* IrCe$_{6}$Br$_{10}$ (P$\bar{1}$, No. 2), 193Ir Mössbauer effect: r²SCAN quadrupole splitting (Ir) 10.36 mm/s, field gradient Vzz (Ir) 67.2 ×10²¹ V/m², field gradient's asymmetry (Ir) 0.05
* Rh2IrO6 (P42/mnm), 193Ir Mössbauer spectrum: r²SCAN quadrupole splitting (Ir) -3.69 mm/s, field gradient Vzz (Ir) -23.8 ×10²¹ V/m², field gradient's asymmetry (Ir) 0.13
* AuPdMgBa (R3m, No. 160), 197Au Mössbauer effect: r²SCAN quadrupole splitting (Au) 2.19 mm/s, field gradient Vzz (Au) 20.7 ×10²¹ V/m², field gradient's asymmetry (Au) 0.00
* PtIrRh$_{2}$ (Pmmm, No. 47), 193Ir Mössbauer effect: r²SCAN quadrupole splitting (Ir) -0.11 mm/s, field gradient Vzz (Ir) -0.62 ×10²¹ V/m², field gradient's asymmetry (Ir) 0.90
* AuPd$_{4}$Mg$_{2}$Te (R$\bar{3}$m, No. 166), 197Au Mössbauer effect: r²SCAN quadrupole splitting (Au) 0.24 mm/s, field gradient Vzz (Au) 2.28 ×10²¹ V/m², field gradient's asymmetry (Au) 0.00
* Fe6IrPt5 (Immm), 193Ir Mössbauer spectrum: r²SCAN quadrupole splitting (Ir) 0.43 mm/s, field gradient Vzz (Ir) 2.77 ×10²¹ V/m², field gradient's asymmetry (Ir) 0.28
* AuSc$_{4}$C$_{2}$ (Cmcm, No. 63), 197Au Mössbauer effect: r²SCAN quadrupole splitting (Au) -1.06 mm/s, field gradient Vzz (Au) -9.02 ×10²¹ V/m², field gradient's asymmetry (Au) 0.83
* AuHgRbSe$_{2}$ (P2/c, No. 13), 197Au Mössbauer effect: r2SCAN+rVV10 quadrupole splitting (Au) -5.32 mm/s, field gradient Vzz (Au) -49.7 ×10²¹ V/m², field gradient's asymmetry (Au) 0.22